Calculated properties

Task: estimate the r²SCAN+U result for MgMn2O3 (space group P-3m1, no. 164).
Answer: net magnetic moment 0.00 μB per atom